Simulation summary

PBEsol ΔSCF on r2SCAN geometries predicts that the O–Al complex (O_i–Al_Si) in diamond cubic silicon (charge +1, atom: Al with 1 O at 1.79 Å and 2 Si at 2.34 Å, part of the defect) (remark: such values missed their lab check, which had only other elements; one k-point can split like atoms by about 0.3 eV; less sure, as charge may have moved towards the hole) has an Al 2p core-level binding energy shift relative to substitutional Al on the Si site in charge state -1 of 2.10 eV. HSE06 ΔSCF gives an Al atom (bonded to 1 F at 1.73 Å and 3 O at 1.74 to 1.75 Å; bonded to the added F; 3.7 Å into the amorphous Al2O3 from the interface) at an O vacancy with added F (charge +1; 2.3 Å into the amorphous Al2O3 from the interface) in a stack of amorphous Al2O3/amorphous InGaZnO4 heterostructure (remark: atoms' shifts narrowly missed their lab check; one small model of the interface; the frozen core made Al's shifts 12% off in test molecules) an Al 2p chemical shift from the average binding energy in the bulk-like region of the amorphous Al2O3 in the absence of the defect of 0.28 eV. PBEsol ΔSCF on HSE06 geometries predicts that an Al atom (bonded to 1 O at 1.72 Å and 3 N at 1.81 to 1.94 Å; 0.8 Å into the amorphous Si3N4 from the interface) in a stack of amorphous Al2O3/amorphous Si3N4 heterostructure (remark: atoms' shifts narrowly missed their lab check; one small model of the interface; the frozen core made Al's shifts 12% off in test molecules; the band offset between the layers probably has the wrong sign) has an Al 2p BE shift (reference: mean peak position inside the amorphous Al2O3 film) of -1.58 eV, an initial-state contribution to the Al 2p core-level shift relative to the mean line inside the amorphous Al2O3 of -1.19 eV and an Al 2p final-state shift vs. the mean BE inside the a-Al2O3 layer of -0.39 eV. HSE06 ΔSCF on r2SCAN geometries predicts that Al on Ga's site next to Si on Ga's site in InGaZnO4 (space group P2/m) (Ga and Zn ordered in rows, charge +1, atom: Al with 4 O at 1.74 to 1.80 Å, part of the defect) (remark: such values missed their lab check, which had only other elements) has an Al 2p core-level binding energy shift relative to substitutional Al on the Ga site in charge state 0 of 0.04 eV. PBEsol ΔSCF on HSE06 geometries predicts that an Al atom (bonded to 4 O at 1.70 to 1.80 Å; 2.3 Å from the defect's centre; at the interface) at interstitial H (charge +1; 1.5 Å into the amorphous SiO2 from the interface) in a stack of amorphous Al2O3/amorphous SiO2 heterostructure (remark: atoms' shifts narrowly missed their lab check; one small model of the interface; includes a wider rearrangement of the stack; the frozen core made Al's shifts 12% off in test molecules; not converged with the cell's size) has an Al 2p chemical shift from the average binding energy in the bulk-like region of the amorphous Al2O3 in the absence of the defect of 0.59 eV and an Al 2p binding energy shift due to initial-state effects, relative to the line averaged over the interior of the amorphous Al2O3 before the defect is introduced of 0.32 eV. r2SCAN ΔSCF on HSE06 geometries predicts that an Al atom (bonded to 4 N at 1.86 to 1.91 Å; 3.8 Å from the defect's centre; 1.6 Å into the Al0.25Ga0.75N from the interface at the Ga face (0001) of GaN) at interstitial H (charge -1; 2.3 Å into the Al0.25Ga0.75N from the interface at the Ga face (0001) of GaN) in a stack of coherently strained Al0.25Ga0.75N on GaN(0001) (remark: atoms' shifts narrowly missed their lab check; one small model of the interface; the alloy is an ordered stand-in; the frozen core made Al's shifts 12% off in test molecules) has an Al 2p chemical shift relative to the same atom in the absence of the defect of -0.51 eV. HSE06 ΔSCF on r2SCAN geometries predicts that interstitial H next to interstitial H in alpha-Al2O3 (space group R-3c) (charge +2, atom: Al with 6 O at 1.80 to 2.02 Å, part of the defect) (remark: such values missed their lab check, which had only other elements) has a ΔBE(Al 2p) vs. defect-free bulk of 1.01 eV. r2SCAN ΔSCF gives an Al atom (bonded to 1 O at 2.01 Å and 8 Ti at 2.74 to 3.12 Å; in the electrode's outer plane) in a stack of amorphous HfO2 between Ti3AlC(001) electrodes (remark: atoms' shifts narrowly missed their lab check; one small model of the interface; the stack's own moments are left out; the frozen core made Al's shifts 12% off in test molecules) an Al 2p core-level shift relative to the mean binding energy inside the electrode of 0.39 eV. PBEsol ΔSCF on HSE06 geometries gives an Al atom (bonded to 3 O at 1.79 to 1.84 Å and 1 Al at 2.62 Å; 1.5 Å from the defect's centre; 4.7 Å into the amorphous Al2O3 from the interface) at an O vacancy (charge 0; 5.2 Å into the amorphous Al2O3 from the interface) in a stack of amorphous ZrO2/amorphous Al2O3 heterostructure (remark: atoms' shifts narrowly missed their lab check; one small model of the interface; the frozen core made Al's shifts 12% off in test molecules) an Al 2p chemical shift from the average binding energy in the bulk-like region of the amorphous Al2O3 in the absence of the defect of -1.09 eV, an Al 2p binding energy shift due to initial-state effects, relative to the line averaged over the interior of the amorphous Al2O3 before the defect is introduced of -0.48 eV and a final-state shift ΔE_FS(Al 2p) vs. the mean line inside a-Al2O3 without the defect of -0.61 eV. LAK ΔSCF on r2SCAN geometries gives an Al atom (bonded to 5 O at 1.84 to 1.94 Å and 1 N at 2.11 Å; 2.0 Å into the amorphous Al2O3 from the electrode's outer plane) in a stack of TiN(001)/a-Al2O3/TiN(001) stack with 5.2 extra O atoms per nm² (remark: atoms' shifts narrowly missed their lab check; one small model of the interface; the stack has a lower, rebuilt form; the shift's zero is unsure by a few tenths of an eV; the frozen core made Al's shifts 12% off in test molecules) an Al 2p core-level shift with respect to the mean binding energy in a-Al2O3 3–5.5 Å from the metal of 0.04 eV. HSE06 ΔSCF gives an Al atom (bonded to 4 O at 1.74 to 1.96 Å; 1.7 Å from the defect's centre; 3.4 Å into the amorphous Al2O3 from the interface) at an O vacancy (charge 0; 5.1 Å into the amorphous Al2O3 from the interface) in a stack of amorphous Al2O3 on amorphous InGaZn4O7 (remark: atoms' shifts narrowly missed their lab check; one small model of the interface; the frozen core made Al's shifts 12% off in test molecules) an Al 2p chemical shift from the average binding energy in the bulk-like region of the amorphous Al2O3 in the absence of the defect of -1.02 eV. r2SCAN ΔSCF on HSE06 geometries gives an Al atom (bonded to 4 O at 1.77 to 1.91 Å and 1 N at 1.99 Å; bonded to the added N; 5.1 Å into the amorphous Al2O3 from the interface) at an O vacancy with added N (charge -1; 5.3 Å into the amorphous Al2O3 from the interface) in a stack of amorphous Al2O3/amorphous In3GaZn2O8 heterostructure (remark: atoms' shifts narrowly missed their lab check; one small model of the interface; the frozen core made Al's shifts 12% off in test molecules) an Al 2p chemical shift relative to the same atom in the absence of the defect of -0.94 eV. PBEsol ΔSCF on r2SCAN geometries gives Al on Sn's site next to F on O's site in rutile SnO2 (space group P42/mnm) (charge 0, atom: Al with 5 O at 1.83 to 1.93 Å and 1 F at 2.25 Å, part of the defect) (remark: such values missed their lab check, which had only other elements) an Al 2p core-level binding energy shift relative to substitutional Al on the Sn site in charge state -1 of 0.45 eV. r2SCAN ΔSCF on HSE06 geometries predicts that an Al atom (bonded to 4 O at 1.74 to 1.79 Å; 3.5 Å from the defect's centre; 3.7 Å into the amorphous Al2O3 from the interface) at an O vacancy (charge +2; 5.4 Å into the amorphous Al2O3 from the interface) in a stack of a-Al2O3/β-Ga2O3(-201) (remark: atoms' shifts narrowly missed their lab check; one small model of the interface; the glass has partly ordered; includes a wider rearrangement of the stack; atoms move off their sites; the frozen core made Al's shifts 12% off in test molecules) has an Al 2p chemical shift from the average binding energy in the bulk-like region of the amorphous Al2O3 in the absence of the defect of 0.51 eV. HSE06 ΔSCF on r2SCAN geometries predicts that a nitrogen–aluminum divacancy (V_N–V_Al) in w-aluminum nitride (charge -2, atom: Al with 4 N at 1.78 to 1.92 Å, 3.1 Å from the defect) (remark: such values missed their lab check, which had only other elements) has a ΔBE(Al 2p) vs. defect-free bulk of -1.39 eV. HSE06 ΔSCF gives an Al atom (bonded to 4 N at 1.89 to 1.93 Å; 1.7 Å into the Al0.25Ga0.75N from the interface at the N face (000-1) of Al0.25Ga0.75N) in a stack of Al0.25Ga0.75N(0001) with an overlayer of Al2O3 (remark: atoms' shifts narrowly missed their lab check; one small model of the interface; the glass has partly ordered; the frozen core made Al's shifts 12% off in test molecules) a ΔE_B(Al 2p) referenced to the average line position inside the Al0.25Ga0.75N of 0.12 eV. r2SCAN ΔSCF predicts that an Al atom (bonded to 3 O at 1.76 to 2.05 Å and 2 W at 2.62 to 3.13 Å; 2.3 Å into the amorphous Al2O3 from the electrode's outer plane) in a stack of amorphous Al2O3 between W(110) electrodes (remark: atoms' shifts narrowly missed their lab check; one small model of the interface; the stack has a lower, rebuilt form; the shift's zero is unsure by a few tenths of an eV; the frozen core made Al's shifts 12% off in test molecules) has an Al 2p core-level shift with respect to the mean binding energy in a-Al2O3 3–5.5 Å from the metal of -1.60 eV. PBEsol ΔSCF on r2SCAN geometries predicts that the S–Al complex (S_O–Al_Si) in alpha-quartz silica (space group P3_221, trigonal) (charge +1, atom: Al with 4 O at 1.68 to 1.96 Å, part of the defect) (remark: such values missed their lab check, which had only other elements) has an Al 2p core-level binding energy shift relative to substitutional Al on the Si site in charge state -1 of 3.65 eV. HSE06 ΔSCF on r2SCAN geometries gives Al on Si's site next to Si on N's site in beta-Si3N4 (space group P63/m) (charge +2, on the N site with 3 Si at 1.73 Å, atom: Al with 4 N at 1.80 to 2.07 Å, part of the defect) (remark: such values missed their lab check, which had only other elements) an Al 2p core-level binding energy shift relative to substitutional Al on the Si site in charge state -1 of 3.23 eV. PBEsol ΔSCF on HSE06 geometries gives an Al atom (bonded to 3 N at 1.84 Å; 0.0 Å from the defect's centre; 1.2 Å into the Al0.25Ga0.75N from the interface at the metal face (0001) of Al0.25Ga0.75N) at an Al dangling bond (backed by three N) (charge +1; 1.2 Å into the Al0.25Ga0.75N from the interface at the metal face (0001) of Al0.25Ga0.75N) in a stack of Si3N4 on polar-face Al0.25Ga0.75N (remark: atoms' shifts narrowly missed their lab check; one small model of the interface; the frozen core made Al's shifts 12% off in test molecules) an Al 2p binding energy shift referenced to the average in the interior of defect-free Al0.25Ga0.75N of 1.18 eV, an initial-state Al 2p CLS vs. the mean line of the defect-free Al0.25Ga0.75N interior of 1.21 eV and a contribution of final-state effects to the aluminum 2p XPS peak shift from the mean position inside the Al0.25Ga0.75N without the defect of -0.03 eV. PBEsol ΔSCF on HSE06 geometries predicts that an Al atom (bonded to 5 O at 1.77 to 2.06 Å; 3.4 Å into the amorphous Al2O3 from the interface) in a stack of amorphous Al2O3 on amorphous InGa3Zn2O8 (remark: atoms' shifts narrowly missed their lab check; one small model of the interface; the frozen core made Al's shifts 12% off in test molecules) has an Al 2p BE shift (reference: mean peak position inside the amorphous Al2O3 film) of 0.26 eV, an initial-state contribution to the Al 2p core-level shift relative to the mean line inside the amorphous Al2O3 of 0.28 eV and an Al 2p final-state shift vs. the mean BE inside the a-Al2O3 layer of -0.02 eV. HSE06 ΔSCF gives an Al atom (bonded to 6 O at 1.84 to 2.00 Å; 2.1 Å into the amorphous Al2O3 from the interface) in a stack of Al2O3/In-terminated InP(001) (remark: atoms' shifts narrowly missed their lab check; one small model of the interface; the frozen core made Al's shifts 12% off in test molecules) an Al 2p BE shift (reference: mean peak position inside the amorphous Al2O3 film) of -0.02 eV. PBEsol ΔSCF on HSE06 geometries predicts that an Al atom (bonded to 3 O at 1.74 to 1.85 Å and 1 Al at 2.65 Å; 1.6 Å from the defect's centre; 4.6 Å into the amorphous Al2O3 from the interface at the Ga face (0001) of GaN) at an O vacancy (charge 0; 4.8 Å into the amorphous Al2O3 from the interface at the Ga face (0001) of GaN) in a stack of GaN(0001) with an overlayer of Al2O3 (remark: atoms' shifts narrowly missed their lab check; one small model of the interface; the glass has partly ordered; the frozen core made Al's shifts 12% off in test molecules) has an Al 2p chemical shift relative to the same atom in the absence of the defect of -0.66 eV, an Al 2p binding-energy shift excluding final-state screening, vs. the same atom with no defect of -0.13 eV and a final-state term of ΔE_B(Al 2p) relative to the same atom in the defect-free model of -0.53 eV. r2SCAN ΔSCF predicts that an Al atom (bonded to 4 O at 1.75 to 1.81 Å; 5.4 Å into the amorphous Al2O3 from the electrode's outer plane) in a stack of Pt(111)/a-Al2O3/Pt(111) (remark: atoms' shifts narrowly missed their lab check; one small model of the interface; the shift's zero is unsure by a few tenths of an eV; the frozen core made Al's shifts 12% off in test molecules) has an Al 2p core-level shift with respect to the mean binding energy in a-Al2O3 3–5.5 Å from the metal of 0.48 eV.